DFT results

We ran DFT-HSE06 on the Ba_Hf–H_i pair in baddeleyite-type hafnium oxide (charge 0, spin 1/2, about C1 symmetry, nucleus: O with 3 Hf at 2.00 to 2.88 Å, 1 O at 2.04 Å and 1 Ba at 2.44 Å, 2.04 Å from the atom with the most spin) (remark: this charge is never the stable one) and found that its isotropic ¹⁷O HFCC is -67.8 MHz, its axial component of the ¹⁷O hyperfine tensor, (A∥ − A_iso)/2 is -72.0 MHz, its ¹⁷O quadrupolar coupling constant CQ is -6.28 MHz, its electric field gradient asymmetry parameter is 0.36, its net spin within the atom's Voronoi cell is 0.425 electrons and its net s-electron spin within the atom's projector augmented-wave sphere is 0.011 electrons.
When a Mn_Al center in sapphire (alumina) (charge -1, spin 5/2, about C3 symmetry, nucleus: O with 3 Al at 1.80 to 1.92 Å and 1 Mn at 1.99 Å, 1.99 Å from the atom with the most spin, mean of 3 alike) is calculated with DFT-HSE06, the isotropic ¹⁷O HFCC is -6.53 MHz, the axial component of the ¹⁷O hyperfine tensor, (A∥ − A_iso)/2 is -1.23 MHz, the ¹⁷O quadrupolar coupling constant CQ is 2.12 MHz, the electric field gradient asymmetry parameter is 0.86, the net spin within the atom's Voronoi cell is 0.072 electrons and the net s-electron spin within the atom's projector augmented-wave sphere is 0.003 electrons.